Computed values

At the HSE06 (relaxed in HSE06) level, H interstitial in amorphous InGaZnO₄ (sample #3, 168 atoms) (remark: a learned potential made the glass; the activation energy is too high, to judge by measurements) shows a long-range migration barrier from the deepest site (charge +1) of 1.67 eV.